Calculated properties

At the DFT (PBEsol) level, monoclinic La4NiPt3Si4 [C2, no. 5] (pressure: 1 GPa) shows a calculated band gap of 0.00 eV. According to HSE12s, rhombohedral MgSc2Se [R-3m, no. 166] has a volume of 23.0 Å³ per atom.